Computed values

formula	space group	theory	result
Th7Rh3	P63mc	r2SCAN	zz component of the Rh electric-field-gradient tensor in its principal axis system 10.9 ×10²¹ V/m²; η_Q(Rh) 0.71
TiNbFe2	P4/mmm	r2SCAN	zz component of the Ti electric-field-gradient tensor in its principal axis system -0.31 ×10²¹ V/m²; η_Q(Ti) 0.00; modulus of the titanium nuclear quadrupole coupling e²Qq/h 1.83 MHz; highest ν_NQR(Ti) 0.393 MHz; zz component of the Nb electric-field-gradient tensor in its principal axis system 0.41 ×10²¹ V/m²; η_Q(Nb) 0.00
Ho4IrIn	F-43m, cubic	r2SCAN	zz component of the In electric-field-gradient tensor in its principal axis system 11.5 ×10²¹ V/m²; η_Q(In) 0.00; modulus of the indium nuclear quadrupole coupling e²Qq/h 214 MHz; highest ν_NQR(In) 35.7 MHz
Ta6FeAs2	P-62m, hexagonal	r2SCAN	zz component of the Fe electric-field-gradient tensor in its principal axis system -0.94 ×10²¹ V/m²; η_Q(Fe) 0.00; zz component of the As electric-field-gradient tensor in its principal axis system -0.03 ×10²¹ V/m²